Sn₅GeS₃Se₃, 2D form / HSE06 (remark: doubtful: it includes the strain energy of another functional's geometry) / energy of mixing from Sn2SSe and Ge2SSe as such sheets: -4.346 meV/atom